Computed values

1. A-lanthanum oxide, Cr_La defect, charge -1, spin 2, about C1 symmetry: PBEsol on HSE06 geometries net unpaired spin on all chromium atoms combined 3.60 electrons, net unpaired spin on all lanthanum atoms combined 0.11 electrons, net unpaired spin on all oxygen atoms combined 0.30 electrons
2. monoclinic zirconia, Cr_Zr defect, charge -1, spin 3/2, about C1 symmetry: r²SCAN on HSE06 geometries net unpaired spin on all chromium atoms combined 2.85 electrons, net unpaired spin on all oxygen atoms combined 0.12 electrons, net unpaired spin on all zirconium atoms combined 0.04 electrons
3. magnesium oxide, Cr_Mg defect, charge +2, spin 1, about C2h symmetry: DD-PBE0 on HSE06 geometries net unpaired spin on all chromium atoms combined 2.00 electrons, net unpaired spin on all magnesium atoms combined 0.01 electrons, net unpaired spin on all oxygen atoms combined 0.00 electrons